DFT results

monoclinic hafnia, Ru_Hf, net spin moment: 3 μB for charge +1, 2 μB for charge 0 | HISS | ΔQ in the one-dimensional configuration coordinate diagram (+1/0) 1.67 amu^½ Å | largest shift in atomic position between the relaxed +1 and 0 charge states 0.14 angstrom
diamond cubic silicon (Fd-3m, No. 227), Tc_i, net spin moment: 1 μB for charge 0, 2 μB for charge -1 | r²SCAN | ΔQ in the one-dimensional configuration coordinate diagram (0/-1) 0.39 amu^½ Å | largest shift in atomic position between the relaxed 0 and -1 charge states 0.02 angstrom